Calculated properties

Crystal, Space group, System, Theory, Result
K2NiF4-type Ba₂ZrO₄, -, Rh on the Zr site (Rh_Zr), "the study of a defect (r2SCAN, against HSE06's band edges)", defect formation energy at mid-gap under the most favorable growth conditions -0.36 eV
PtGe₆₄, #166, Li interstitial defect (Liᵢ), "the study of a defect (r2SCAN, against HSE06's band edges)", defect formation energy at mid-gap under the most favorable growth conditions 0.90 eV; interstitial formation energy at mid-gap (elemental reference) -0.16 eV
orthorhombic BaGeO₃, -, F interstitial defect (Fᵢ), "the study of a defect (r2SCAN, against HSE06's band edges)", "defect formation energy at mid-gap under the most favorable growth conditions 1.17 eV; fluorine interstitial defect formation energy relative to the pure element, with the Fermi level at midgap -2.26 eV"
ZnGaAlO4, Imma, Mn on Ga's site, "the study of a defect (r2SCAN, against HSE06's band edges)", defect formation energy at mid-gap under the most favorable growth conditions -0.36 eV
orthorhombic GeS₂, #43, Mg interstitial defect (Mgᵢ), "the study of a defect (r2SCAN, against HSE06's band edges)", defect formation energy at mid-gap under the most favorable growth conditions 1.66 eV; interstitial formation energy at mid-gap (elemental reference) -1.23 eV
rutile SnO₂, -, Ti on the Sn site (Ti_Sn), "the study of a defect (r2SCAN, against HSE06's band edges, with one trapped carrier's self-interaction removed)", defect formation energy at mid-gap under the most favorable growth conditions 0.36 eV
ZnBeSi₂N₄, #82, Ag interstitial defect (Agᵢ), "the study of a defect (r2SCAN, against HSE06's band edges)", "defect formation energy at mid-gap under the most favorable growth conditions 6.20 eV; silver interstitial defect formation energy relative to the pure element, with the Fermi level at midgap 6.20 eV"
cubic BN, -, Pt on the B site (Pt_B), "the study of a defect (r2SCAN, against HSE06's band edges)", defect formation energy at mid-gap under the most favorable growth conditions 12.55 eV
yttrium gallium garnet (Y₃Ga₅O₁₂), -, Al interstitial defect (Alᵢ), "the study of a defect (r2SCAN, against HSE06's band edges, with one trapped carrier's self-interaction removed)", defect formation energy at mid-gap under the most favorable growth conditions 1.90 eV; interstitial formation energy at mid-gap (elemental reference) -1.20 eV
rock salt ZnO, -, O interstitial (Oᵢ), "the study of a defect (r2SCAN, against HSE06's band edges)", defect formation energy at mid-gap under the most favorable growth conditions 3.00 eV; interstitial formation energy at mid-gap (elemental reference) 1.90 eV
24R-SiC, #160, Cd on the Si site (Cd_Si), "the study of a defect (r2SCAN, against HSE06's band edges)", defect formation energy at mid-gap under the most favorable growth conditions 5.52 eV
BeZnGe₂As₄, #121, B interstitial defect (Bᵢ), "the study of a defect (r2SCAN, against HSE06's band edges)", defect formation energy at mid-gap under the most favorable growth conditions 3.69 eV; interstitial formation energy at mid-gap (elemental reference) 3.51 eV
Ba₂Cu₃VS₆, #15, Ni on the Cu site (Ni_Cu), "the study of a defect (r2SCAN, against HSE06's band edges)", defect formation energy at mid-gap under the most favorable growth conditions 0.00 eV
BaBi₂O₆, #162, Zn interstitial defect (Znᵢ), "the study of a defect (r2SCAN, against HSE06's band edges)", defect formation energy at mid-gap under the most favorable growth conditions -0.51 eV; interstitial formation energy at mid-gap (elemental reference) -3.63 eV
corundum-type Mg₄Ta₂O₉, -, H interstitial defect (Hᵢ), "the study of a defect (r2SCAN, against HSE06's band edges)", defect formation energy at mid-gap under the most favorable growth conditions 0.94 eV
chalcopyrite AgInS₂, -, vanadium on the In site, "the study of a defect (r2SCAN, against HSE06's band edges)", defect formation energy at mid-gap under the most favorable growth conditions 0.52 eV
CdZnSi₂P₄, #82, In on the Si site (In_Si), "the study of a defect (r2SCAN, against HSE06's band edges)", "defect formation energy at mid-gap under the most favorable growth conditions 0.49 eV; defect formation energy E_f (most stable site, EF at mid-gap, growth conditions favoring the defect) 0.49 eV"
ordered Sn₀.₁₂₅Ge₀.₈₇₅Te, #160, H interstitial defect (Hᵢ), "the study of a defect (r2SCAN+rVV10, against HSE06's band edges)", defect formation energy at mid-gap under the most favorable growth conditions 1.70 eV
MgGeAs₂, #122, Co on the Ge site (Co_Ge), "the study of a defect (r2SCAN, against HSE06's band edges)", defect formation energy at mid-gap under the most favorable growth conditions 2.28 eV
Mg2AsN3, Cmc21, interstitial Cu, "the study of a defect (r2SCAN, against HSE06's band edges)", defect formation energy at mid-gap under the most favorable growth conditions 3.35 eV; interstitial formation energy at mid-gap (elemental reference) 3.35 eV
Ag₂CdSnSe₂S₂, #5, Bi on the S site (Bi_S), "the study of a defect (r2SCAN+rVV10, against HSE06's band edges)", defect formation energy at mid-gap under the most favorable growth conditions 2.24 eV
Sb₂Se₂S, #166, vanadium on the Sb site, "the study of a defect (r2SCAN+rVV10, against HSE06's band edges)", defect formation energy at mid-gap under the most favorable growth conditions 0.42 eV
CuAu-I ordered In₀.₅Ga₀.₅As, -, Si on the As site (Si_As), "the study of a defect (r2SCAN+rVV10, against HSE06's band edges)", defect formation energy at mid-gap under the most favorable growth conditions 0.77 eV
Na₃LiHf₂S₆, #12, C on the S site (C_S), "the study of a defect (r2SCAN, against HSE06's band edges)", defect formation energy at mid-gap under the most favorable growth conditions 3.08 eV
monoclinic Cu₂SiS₃, -, Sb on the Si site (Sb_Si), "the study of a defect (r2SCAN, against HSE06's band edges)", defect formation energy at mid-gap under the most favorable growth conditions 2.03 eV
Zn₂Mo₃O₈, #186, vanadium on the Mo site, "the study of a defect (r2SCAN, against HSE06's band edges)", defect formation energy at mid-gap under the most favorable growth conditions 0.57 eV
Mg₂SnGeN₄, #31, F interstitial defect (Fᵢ), "the study of a defect (r2SCAN, against HSE06's band edges)", defect formation energy at mid-gap under the most favorable growth conditions 3.52 eV; interstitial formation energy at mid-gap (elemental reference) -1.63 eV
Ag₂HgSiTe₂Se₂, #5, Ga on the Si site (Ga_Si), "the study of a defect (r2SCAN+rVV10, against HSE06's band edges)", defect formation energy at mid-gap under the most favorable growth conditions 0.14 eV
Ag₃SbS₄, #31, Bi on the S site (Bi_S), "the study of a defect (r2SCAN, against HSE06's band edges)", defect formation energy at mid-gap under the most favorable growth conditions 2.17 eV
Ta₃N₅, #63, Zn interstitial defect (Znᵢ), "the study of a defect (r2SCAN, against HSE06's band edges)", defect formation energy at mid-gap under the most favorable growth conditions -0.19 eV; interstitial formation energy at mid-gap (elemental reference) -0.19 eV
Zr3TiO8, I-42m, Cr on Ti's site, "the study of a defect (r2SCAN, against HSE06's band edges)", defect formation energy at mid-gap under the most favorable growth conditions 0.41 eV
NbS₂Br₂, #12, H interstitial defect (Hᵢ), "the study of a defect (r2SCAN+rVV10, against HSE06's band edges)", defect formation energy at mid-gap under the most favorable growth conditions 1.71 eV